Relaxed structures from a DFT study of the reaction SiH3CH3* → SiH2CH3* + H* on Ru/Si-terminated CsCl-type RuSi(110) precovered with 2.1 tmm per nm²

They can include metastable forms and reference structures, such as a clean host or a free molecule. Learned potentials proposed many of the starting structures, and made any amorphous part.

A slab (C8H12Ru32Si32), relaxed in rev-vdW-DF2 with the first 32 atoms held:
84
Lattice="10.1525 0 0 -3.3842 9.5719 0 0 0 22.5" pbc="T T F"
Ru 0.846 1.196 6
Si 3.384 1.196 6
Ru 5.922 1.196 6
Si 8.46 1.196 6
Si 0 3.59 6
Ru 2.538 3.59 6
Si 5.076 3.59 6
Ru 7.614 3.59 6
Ru -0.846 5.982 6
Si 1.692 5.982 6
Ru 4.23 5.982 6
Si 6.768 5.982 6
Si -1.692 8.375 6
Ru 0.846 8.375 6
Si 3.384 8.375 6
Ru 5.922 8.375 6
Si 0 0 8.072
Ru 2.538 0 8.072
Si 5.076 0 8.072
Ru 7.614 0 8.072
Ru -0.846 2.393 8.072
Si 1.692 2.393 8.072
Ru 4.23 2.393 8.072
Si 6.768 2.393 8.072
Si -1.692 4.786 8.072
Ru 0.846 4.786 8.072
Si 3.384 4.786 8.072
Ru 5.922 4.786 8.072
Ru -2.538 7.179 8.072
Si 0 7.179 8.072
Ru 2.538 7.179 8.072
Si 5.076 7.179 8.072
Ru 0.867 1.168 10.082
Ru 5.892 1.212 10.099
Ru 2.572 3.577 10.082
Ru 7.58 3.6 10.082
Ru -0.868 6.01 10.082
Ru 4.26 5.966 10.099
Ru 0.821 8.398 10.099
Ru 5.947 8.352 10.099
Si 3.368 1.207 10.231
Si 8.458 1.192 10.161
Si 0 3.589 10.164
Si 5.076 3.588 10.213
Si 1.695 5.986 10.162
Si 6.783 5.971 10.231
Si -1.693 8.374 10.213
Si 3.384 8.375 10.174
Ru 7.614 -0.001 12.117
Ru 9.292 2.374 12.08
Ru 0.86 4.805 12.08
Ru 2.538 7.179 12.117
Ru 2.548 0.004 12.215
Ru 4.229 2.378 12.215
Si 6.766 2.395 12.23
Si 3.386 4.782 12.231
Ru 5.922 4.797 12.215
Si -0.004 7.18 12.232
Si 5.036 7.207 12.2
Ru 7.601 7.172 12.215
Si 1.732 9.543 12.2
Si -3.382 9.57 12.231
Si 1.609 2.451 12.538
Si -1.609 4.728 12.539
C 2.654 0.17 14.467
C 2.824 1.588 14.54
C 4.106 2.217 14.467
C 1.62 2.444 14.513
C -1.62 4.736 14.514
C 6.044 4.949 14.467
C 7.323 5.584 14.541
C 7.486 7.003 14.467
H 4.955 1.6 14.781
H 5.191 5.559 14.782
H 6.621 7.597 14.779
H 0.131 9.142 14.78
H 0.718 1.969 14.917
H 4.13 3.235 14.857
H 1.772 3.451 14.917
H 8.388 3.728 14.92
H 6.024 3.928 14.851
H -0.721 5.218 14.918
H -1.715 7.368 14.857
H -1.686 9.381 14.851
